crystal & system & functional & remark & thermodynamic threshold (T = 0 K) [eV] \\
\hline
gas-phase dissociative ionization e⁻ + InH(NMe2) → InH + NMe2⁺ (rearranged) + 2 e⁻ & - & B2GP-PLYP-D3(BJ)//ωB97X-D3(BJ) & not checked against measurements & 6.85 \\
gas-phase dissociative ionization e⁻ + GeF(hmds) → Ge(hmds) + F⁺ + 2 e⁻ & hmds: bis(trimethylsilyl)amido & PBE0-D3(BJ)//ωB97X-D3(BJ) & not checked against measurements & 22.82 \\
gas-phase dissociative ionization e⁻ + ScCl3(NHMe2) → ScCl3 + HNMe2⁺ + 2 e⁻ & - & CCSD(T)//ωB97X-D3(BJ) & not checked against measurements & 10.25 \\
electron-induced fragmentation of a free Cr(C$_6$H$_6$) molecule into a singly charged chromium cation, neutral C$_6$H$_6$ and 2 outgoing electrons & - & r2SCAN-D4//ωB97X-D3(BJ) & not checked against measurements & 7.63 \\
gas-phase dissociative ionization e⁻ + Co(CO)2(NO)(NMe3) → Co(CO)2(NO) + NMe3⁺ + 2 e⁻ & - & r2SCAN-D4//ωB97X-D3(BJ) & not checked against measurements & 8.75 \\
the gas-phase dissociative electron attachment e⁻ + NbF4(OiPr) → NbF4⁻ + OiPr & - & ωB97M-V//ωB97X-D3(BJ) & not checked against measurements & 2.29 \\
gas-phase dipolar dissociation e⁻ + W(CO)$_4$(thf) → W(CO)$_4$⁻ + THF⁺ + e⁻ & thf: tetrahydrofuran & r2SCAN-D4//ωB97X-D3(BJ) & not checked against measurements & 8.35 \\
the gas-phase ion-pair formation e⁻ + AsMe2(NiPr2) → AsMe(NiPr2)⁺ + CH3⁻ + e⁻ & - & ωB97M-V//ωB97X-D3(BJ) & not checked against measurements & 8.66 \\